Calculated properties

HSE06@PBE predicts that HfO₂ [P4₂/nmc, No. 137] (-1.5% uniaxial strain parallel to [001]) has a theoretical smallest direct gap of 6.487 eV. In the lab, unstrained HfO2 (phase not stated) shows a smallest direct gap of 5.9 eV. GW (G0W0 from PBEsol) gives Al₂O₃ [Pnnm, No. 58] (under 4 GPa pressure) a theoretical smallest direct gap of 6.218 eV. In experiments on Al2O3 (sapphire, R-3c) at ambient pressure, the band gap is 9.0 eV. DFT-LDA predicts that B₆N₃AsP₂ [P31m, No. 157] has a theoretical smallest direct gap of 0.288 eV. revPBE+D3(BJ) gives In₂AlN₃ [Cmc2₁, No. 36] a theoretical smallest direct gap of 1.098 eV.